Calculated properties

compound & system & theory & remark & isotropic ¹¹B hyperfine coupling a [MHz] & axial ¹¹B hyperfine coupling b (A∥ = a + 2b) [MHz] \\
\hline
h-boron nitride & O$_{N}$-Si$_{B}$ complex, at the measured lattice, charge -1, spin 1/2, about C1 symmetry, nucleus: B with 3 N at 1.43 to 1.46 Å, 2.69 Å from the atom with the most spin & DFT-HSE06 & this charge is never the stable one; in a test radical the isotropic part was over 25% off the all-electron value & 12.1 & 0.95 \\